{"compound": "AlNaSe4Si", "space_group": "No. 82", "system": "at the lattice parameters of NaAlSiS4", "method": "rSCAN", "remark": "doubtful", "mean electron mass [electron masses]": 0.45}
{"compound": "C18H10Cl2O2Te2", "space_group": "P-1", "method": "r2SCAN+rVV10", "mean electron mass [electron masses]": 2.83}